Compound; Symmetry; Method; Total magnetic moment per atom [μ_B/atom]
orthorhombic LiAlTe2; #33; HSE06; 0.00
orthorhombic NiAl2O5; #58; r²SCAN+U; 0.00